Within r2SCAN with spin–orbit coupling, IrMgBa2O6 (#225) is found to have an orbital moments (spins along c, Ir) of -0.025 μB, an orbital moments (spins along c, O) of 0.011 μB, an orbital moments (spins along a, Ir) of -0.021 μB and an orbital moments (spins along a, O) of 0.011 μB.